crystal  symmetry  system  functional  remark  result
4H-SiC  -  Al at the Si position adjacent to Cl at the C position, 4H polytype, charge +1, spin 1/2, on the hexagonal site of C and the hexagonal site of Si, about Cs symmetry, nucleus: C with 4 Si at 1.88 to 1.89 Å, 4.39 Å from the atom with the most spin  PBEsol on HSE06 geometries  -  ¹³C Fermi contact term a 21.1 MHz; b(¹³C) (where A∥ = a + 2b) 1.27 MHz; N↑ − N↓ in the atom's Voronoi cell 0.014 electrons
dissociation of adsorbed SiF3I into adsorbed SiF3 and adsorbed I on the Si-terminated (021) surface of ZrSi2 (c < a < b setting)  -  -  harmonic transition-state theory on RPBE//rev-vdW-DF2  the saddle is mainly another motion than the bond's breaking  common logarithm of the rate constant of the back reaction in s⁻¹ per site, at 300 °C and unit coverages -2.1; log10 of the reactive sticking coefficient at 300 °C -8.3
α-Ge  -  substitutional Nb dopant, 1×10²⁰ cm⁻³ defects in the +1 charge state, Nb displaced on relaxation into an interstitial–vacancy-like pair, without phonon–carrier scattering  HSE06 (partly with r2SCAN force constants) + T-matrix and Boltzmann transport  the same calculation in r2SCAN missed its lab check on dopants that give free carriers; rough, as its electronic state depends on the k-points; the force constants are rough  avg. phonon-defect scattering rate (ΔM only, f = 0.5 THz) 0.00083 ns⁻¹; avg. phonon-defect scattering rate (ΔM only, f = 1 THz) 0.016 ns⁻¹; avg. phonon-defect scattering rate (ΔM only, f = 1.5 THz) 0.12 ns⁻¹; avg. phonon-defect scattering rate (ΔM only, f = 2 THz) 1.1 ns⁻¹; avg. phonon-defect scattering rate (ΔM only, f = 3 THz) 2.2 ns⁻¹; avg. phonon-defect scattering rate (ΔM only, f = 4 THz) 1.0 ns⁻¹
amorphous InGaZnO4  -  O atom (neighbours In at 2.11 Å (which has 6 O), In at 2.11 Å (5 O), In at 2.15 Å (6 O); 2.52 Å from the defect) at an O vacancy holding one H (charge -1; as H on metal; the missing O was bonded to 2 In and 2 Zn; nearest metals Zn at 1.8 Å, Zn at 2.0 Å, In at 2.1 Å, In at 2.6 Å and Zn at 3.8 Å)  LAK on r2SCAN geometries  such values missed their lab check; a learned potential made the glass; it may ionize in a larger cell; metals trap two of the electrons, and in HSE06 such forms are almost never as stable as charge +1  ¹⁷O quadrupole coupling constant (C_Q) 5.05 MHz; quadrupolar asymmetry 0.14
the aqueous cleavage of the Si-C bond of Si(OH)F2-CH2SiH3 (a cluster model of SiC or SiCO) by NH2O⁻  -  3 further explicit waters, etchant at 1 mol/L, associative path  ωB97M-V/SMD//B3LYP-D4  this method missed its lab check  electronic energy of the reactant complex relative to the isolated reactants -98.3 kJ/mol; electronic energy of the first transition state relative to the separated reactants (2 Si-O bonds form and H transfer) -11.9 kJ/mol; electronic energy of the adduct intermediate relative to the separated reactants -73.0 kJ/mol; electronic energy ΔE_el of the second TS (H transfer with rupture of the Si–C bond) referenced to the infinitely separated reactants 9.9 kJ/mol; ΔE_el(separated reactants → product complex) -190.4 kJ/mol
RhAl  Pm-3m  K on Rh's site  r2SCAN meta-GGA  -  q_Bader(K) 0.40 e; atomic magnetic moment of potassium 0 Bohr magnetons; Ω_rel 14.4 Å^3; shortest K-Al interatomic distance 2.72 Å; shortest K-Rh interatomic distance 3.02 Å
the reaction CH3C(CH2)NCCH3* → CH3CNC(CH2)CH2* + H* on Co/Si-terminated CoSi2(110)  -  -  rev-vdW-DF2  -  TS C···H distance (bond cleavage) 1.48 Å; absolute value of the transition-state imaginary frequency, frozen slab 786 1/cm; q_ads(TS), net Bader charge -1.83 e; ZPVE correction to the forward barrier height -0.16 eV
amorphous InGaO_x (In/Ga = 3/1)  -  O atom (bonded to 2 In and 1 Ga; 3.70 Å from the defect) at interstitial H (charge -1; as a hydroxyl; nearest metals Ga at 2.4 Å, In at 2.6 Å, In at 2.7 Å, In at 2.8 Å and In at 2.9 Å)  LAK on r2SCAN geometries  such values missed their lab check; a learned potential made the glass; metals trap two of the electrons, and in HSE06 such forms are almost never as stable as charge +1; includes a lasting rearrangement of the glass  ¹⁷O quadrupole coupling constant (C_Q) 4.58 MHz
nitrided SiO2 on the polar faces of 4H-SiC  -  C atom (bonded to 2 H at 1.08 to 1.10 Å and 2 Si at 1.96 to 1.99 Å; bonded to the added H; 0.7 Å into the amorphous SiO2 from the interface at the Si face (0001) of 4H-SiC) at interstitial H (charge +1; 1.1 Å into the amorphous SiO2 from the interface at the Si face (0001) of 4H-SiC) in a stack  HSE06 ΔSCF  atoms' shifts narrowly missed their lab check; one small model of the interface  C 1s core-level shift relative to the same atom in the defect-free structure 0.47 eV
acac* + NH3* → Hacac* + NH2* on Ir(100)  -  Hacac: acetylacetone (enol), acac: acetylacetonate  harmonic transition-state theory on RPBE//rev-vdW-DF2  -  base-10 logarithm of the per-site forward rate constant in s⁻¹ at 200 °C and unit coverages 0.7; base-10 logarithm of the per-site forward rate constant in s⁻¹ at 300 °C and unit coverages 2.6; base-10 logarithm of the per-site forward rate constant in s⁻¹ at 400 °C and unit coverages 4.0; common logarithm of the rate constant of the back reaction in s⁻¹ per site, at 300 °C and unit coverages 4.1
amorphous phase of MgSiO3  -  reaction Mg-O + NH3 → Mg-NH2 + H-O of one molecule with one Mg-O bond, single typical site, bond length 2.19 Å, first shell of target Mg: 6 O, of leaving O: 1 Si and 3 Mg, angles to the bond at O: 90°, 90°, 99°  transition-state theory on r2SCAN+rVV10  not checked against measurements; a learned potential made the glass; other bonds change too; may be several orders of magnitude too high; the search is unsure in glasses with a metal; leaves out any barrier to the bond's final parting; a higher saddle may lie on the way; no tunnelling or back reaction  log10 of the reaction rate per bond in s⁻¹ at 25 °C, in equilibrium with the gas at 1 bar -33.3
the reaction Al(N(CH3)2)2(MeCp)* → Al(N(CH3)2)(MeCp)* + N(CH3)2* on Al-terminated D023-ZrAl3(110)  -  -  optB88-vdW//rev-vdW-DF2  this method puts whole depositions too far uphill  reaction energy E_rxn, non-interacting separate adsorbates -0.59 eV